Calculated properties

compound	space group	case	theory	remark	relative enthalpy ΔH vs. the I4mm polymorph [meV/atom]
silver aluminate (AgAlO2)	P63/mmc, hexagonal	at 8 GPa	SevenNet-l3i5 (machine-learned potential)	doubtful: it includes the strain energy of another functional's geometry	-968.7